First-principles data

At the HSE level, the F-H pair (F_O–H_i) in monoclinic HfO2 (P21/c) (on the O site with 3 Hf neighbours at a mean 2.08 Å, net spin 1 μB at charge +1 and 0 μB at charge 0, in a metastable form at charge 0) (remark: one charge is never the lowest (negative U)) shows a (0/+) charge transition level above the VBM of 5.43 eV and a (0/+) charge transition level below the CBM of 0.29 eV.

At the LAK on r²SCAN geometries level, an O atom (bonded to 1 In, 1 Ga and 1 Zn at 1.83 to 2.18 Å) in amorphous mixed oxide of indium, gallium and zinc in the atomic proportions 2:2:1 (defect-free, quenched sample 8) (remark: such values missed their lab check; a learned potential made the glass; the sign means little, as η is near 1) shows a ¹⁷O quadrupole coupling C_Q (eQV_zz/h) of -2.78 MHz.

According to optB88-vdW on rev-vdW-DF2 geometries, an ordered monolayer of the phosphonic acid C6H7O3P (R-PO(OH)2 → RPO3* + H2, R = phenyl) on Cu(111) (clean surface) (4.55 molecules per nm², 2 per cell) (remark: this kind of calculation missed its lab check; such changes were mostly too negative; noisy by about 0.05 eV) has a work function change upon coating of -1.21 eV.

According to rev-vdW-DF2 on r²SCAN+rVV10 geometries, the reaction Hf-O + H2O → Hf-OH + H-O of one molecule with one Hf-O bond in amorphous HfSiO4 network (at one 2.01 Å bond picked for a low transition state, with the attacked Hf bonded to 6 O, and the leaving O to 1 Si and 1 Hf at an angle of 103° to the bond) (remark: barely checked against measurements; a learned potential made the glass; other bonds change too; probably about 0.2 eV too low, to judge by coupled cluster on molecules; the search is unsure in glasses with a metal; the attacked bond doesn't fully break) has a transition-state energy relative to the gas-phase molecule and pristine glass of -0.65 eV.

According to LC-ωPBE-D3(BJ)/SMD//B3LYP-D4 with no outer waters, the aqueous conversion of [Cu(C2H8N2)2(H2O)2]²⁺ (octahedral, doublet, ligand bound by 4 amine N) to [Cu(C2H8N2)2]²⁺ (square planar, doublet, ligand bound by 4 amine N) (balanced by liquid water; ligand, in any protonation state: ethylenediamine) (remark: not checked against measurements) has a ΔG° at 25 °C of -2.5 kJ/mol.

According to optB88-vdW//rev-vdW-DF2, the reaction Ru(C2H5)Cp(CO)* → Ru(C2H5)(Cp)* + CO* on Ru(10-11) (remark: this method puts whole depositions too far uphill; a bond is so stretched that an adsorbate may be little more than its pieces) has a reaction energy with each species adsorbed separately of 0.02 eV.

At the scalar-relativistic r²SCAN level, the lithium–arsenic neutral-atom pair in isolation (lowest electronic state found, spin-unrestricted) shows a number of unpaired electrons (nα − nβ) at r = 1.4 Å of 0.00, a number of unpaired electrons (nα − nβ) at r = 1.5 Å of 2, a number of unpaired electrons (nα − nβ) at r = 1.6 Å of 2, a number of unpaired electrons (nα − nβ) at r = 1.8 Å of 2 and a number of unpaired electrons (nα − nβ) at r = 2 Å of 2.

At the GGA-PBEsol level, baddeleyite-type (P21/c) HfO2 with 3.12% of O sites left empty and no charge compensation of the vacancies (clamped to the polar phase's (001) plane at -2% biaxial strain, in its own lowest orientation, Hf32O62 cell) (remark: not checked against measurements) shows a smallest of the three pseudocubic lattice parameters of 4.914 angstrom, an intermediate pseudocubic lattice parameter of 5.123 angstrom and a longest pseudocubic lattice parameter of 5.332 angstrom.

At the ωB97M-V//ωB97X-D3(BJ) level, the gas-phase dissociation Al(OMe)⁺ → Al⁺ + OCH3 (remark: not checked against measurements) shows a dissociation energy D_0 of 1.89 eV.

According to r²SCAN ΔSCF, a Ga atom (neighbours O at 1.80, 1.82 and 1.84 Å; H at 1.71 Å; nearest metal Zn at 2.89 Å; 1.71 Å from the defect) at an O vacancy holding one H (charge +1; as H on metal; the missing O was bonded to 1 Ga and 2 Zn; nearest metals Zn at 1.9 Å, Ga at 1.9 Å, Zn at 2.3 Å, Zn at 3.5 Å and In at 3.6 Å) in amorphous mixed oxide of indium, gallium and zinc in the atomic proportions 1:1:4 (remark: not checked against measurements; a learned potential made the glass; without the cell's charged background, about 0.2 eV higher per unit of positive charge) has a Ga 2p XPS binding energy shift vs. the mean over Ga atoms in the defect-free film of 0.09 eV.

At the r²SCAN level, diffusion of the Al vacancy along the metastable form of the coincidence interface of NiAl(110) with N-terminated wurtzite AlN(000-1) (matched at 8:11 surface cells, rotated by 12.4°, AlN strained by 3.7% and -2.7%) (remark: this method missed its lab check; an idealized interface; the clean interface may be only metastable) shows a ΔE_seg (reference: same defect in bulk NiAl, negative = segregation favored) of -1.55 eV.

At the CCSD(T)//ωB97X-D3(BJ) level, gaseous GaBr3 (name: gallium tribromide) (remark: not checked against measurements) shows an adiabatic ionisation potential (AIP) of 10.47 eV, a vertical electron affinity of 0.70 eV, an EA_ad of 1.98 eV and a vertical detachment energy of the anion of 3.15 eV.

At the HSE level, substitutional La on the Zr site (LaZr) in ordered Hf0.5Zr0.5O2 (Pc) (polar orthorhombic phase, Hf and Zr in alternate (001) planes, charge 0, spin 1/2, about C1 symmetry, nucleus: La with 8 O at 2.30 to 2.94 Å, part of the defect, 2.32 Å from the atom with the most spin) (remark: a lower, rearranged state exists) shows a Voronoi spin population of the atom of 0.031 electrons, a Ns↑ − Ns↓ in the atom's PAW sphere of 0.004 electrons, a p contribution to the site's PAW-sphere spin magnetisation of 0.019 electrons, a d contribution to the site's PAW-sphere spin magnetisation of 0.006 electrons and a f-electron spin density integrated over the atomic PAW sphere of 0.005 electrons.

According to r²SCAN, Fe on Ga's site next to Si on Ga's site in wurtzite GaN (P63mc) (charge +1, C1 symmetry, local vibrational mode: the 2nd highest of 7) (remark: may lie within the host's longitudinal optical band) has a harmonic vibrational frequency of 776 1/cm and an ω_harm (defect ²⁸Si → ³⁰Si) of 770 1/cm.

At the binary-encounter-Bethe (BEB) theory on Hartree-Fock orbitals with an ωB97M-V threshold level, gaseous Ni(CO)2(NH3) (name: amminedicarbonylnickel) (remark: not checked against measurements; its ionization threshold is unsure; Hartree-Fock's electronic state may differ from DFT's) shows a rate coefficient for ionization by electron impact (Maxwell–Boltzmann distribution, k_BT_e = 2 eV) of 4e-16 m³/s, a rate coefficient for ionization by electron impact (Maxwell–Boltzmann distribution, k_BT_e = 3 eV) of 2.2e-15 m³/s, a rate coefficient for ionization by electron impact (Maxwell–Boltzmann distribution, k_BT_e = 5 eV) of 1.2e-14 m³/s and a rate coefficient for ionization by electron impact (Maxwell–Boltzmann distribution, k_BT_e = 10 eV) of 6.4e-14 m³/s.

At the rev-vdW-DF2 level, the band of the C-C stretch of CH bonded to two C and Hf (mixed with the bend of CH bonded to two C and Hf; the 2nd highest in wavenumber of 4 such; 2 modes per cell) at the reacting site after the step O-H* + Hf(MeCp)2Me(OMe) → O-Hf(MeCp)2(OMe)* + CH4 on hydroxylated α-Al2O3(0001) (15.3 bridging OH/nm²) (1.4 nm² cell) (remark: the product may have lower forms) shows an average length of the stretching bonds of 1.420 angstrom.

According to rev-vdW-DF2, the CH3O adlayer on the Si-terminated C54 TiSi2(111) surface (1.36 nm² cell) (remark: the surface itself rearranges; at best metastable in rev-vdW-DF2; may be far too high, as forms that rebuild the surface were set aside) has an electron work function at a surface coverage of 12.5 nm⁻² of 2.80 eV, an average net Bader charge on each adsorbate at 12.5 nm^-2 of -0.82 e, an electron work function at a surface coverage of 13.2 nm⁻² of 2.57 eV and an average net Bader charge on each adsorbate at 13.2 nm^-2 of -0.78 e.

At the RPBE//r²SCAN+rVV10 level, the reaction Sn(NMe2)* + F* + Ga(NMe2)3(g) → Sn(NMe2)2* + GaF(NMe2)2(g) at a top Sn atom (originally bonded to 6 F) on SnF4(001) (1.65 nm² cell) (remark: not checked against measurements; a state may be metastable) shows a ligand uptake energy (negative = exothermic) of 0.24 eV.

According to r²SCAN+rVV10//rev-vdW-DF2, the elementary step CCHCC* → CHC* + C2* on CoAl(110) with mixed Al/Co termination (remark: the same calculation in rev-vdW-DF2 missed its lab check; the slab's lower magnetic state isn't used) has an ETS − EIS, with the adsorbed reactant as initial state of 1.09 eV.

At the LAK on r²SCAN geometries level, a Zn atom (bonded to 4 O at 1.92 to 2.10 Å) in underdense amorphous InGaZnO4 of density 4.75 g/cm³ (defect-free, quenched sample 3) (remark: such values missed their lab check; a learned potential made the glass) shows a ⁶⁷Zn quadrupole coupling C_Q (eQV_zz/h) of 22.2 MHz.

According to r²SCAN-D4/SMD//B3LYP-D4, the aqueous oxidation of the Si-Si bond of Si(SiH3)(CH3)(OH)-SiH3 (a cluster model of silicon with carbon) by peracetic acid (3 further explicit waters, etchant at 1 mol/L, multistep oxidation) (remark: this method missed its lab check) has a G(reactant complex) − G(separated reactants) at 25 °C of 19.7 kJ/mol, a first transition-state free energy referenced to the reactants at infinite separation (silicon–oxygen bond formation, 25 °C) of 92.5 kJ/mol, a ΔG of the adduct intermediate with respect to the separate reactants at 25 °C of 52.1 kJ/mol, a G(TS2) − G(separated reactants) for Si–O bond making, Si–Si and O–O bond breaking and H transfer at 25 °C of 51.1 kJ/mol and a relative free energy of the product complex (PC) at 25 °C, with the sum of the isolated reactants set to zero of -508.3 kJ/mol.

At the optB86b-vdW level, AP-stacked bilayer PtS2 along the sliding path from AbC AcB to AbC BaC (at -2% biaxial strain, sites lettered from the bottom, anions in capitals) (remark: not checked against measurements) shows a lattice const. (fixed to the 1L value at this strain) of 3.473 angstrom, a change in electrostatic potential difference across the slab (vacuum above minus vacuum below) of -194.7 mV, a 2D switchable OOP polarization (half the absolute change in dipole moment per area) of 0.862 pC/m, a 2D elastic stiffness constant C11 of the monolayer of 90.0 N/m and a 2D elastic stiffness constant C12 of the monolayer of 29.3 N/m.

According to LAK + Landauer transport, the Cu(111)–Ir(111) junction of two fcc metals (listed from the bottom up, matched at 16:13 surface cells, strained by up to 1.6%, each crystal's close-packed rows turned from the last one's by 14°) (remark: the same calculation in r2SCAN missed its lab check; an idealized interface) has an area-specific resistance of 0.604 fΩ m², a mean probability of electron backscattering into the lower Cu for incidence from that side of 32.4 %, an average reflection probability R for electrons incident from the upper Ir side of 58.5 % and a ballistic Landauer conductance per unit area of 0.7526 ×10¹⁵ S/m².

At the B3LYP-D4/C-PCM level, the second intermediate in the aqueous cleavage of the Ga-O bond of Ga(OH)F(H2O)-OGa(OH)2(H2O) (a cluster model of Ga2O3) by HF2⁻ (3 further explicit waters, etchant at 1 mol/L, a path on which the metal first binds the new group; at this point: with the bond whole and a new group other than water on the metal) shows a Ga-O bond distance (bond to the leaving group) of 2.023 angstrom.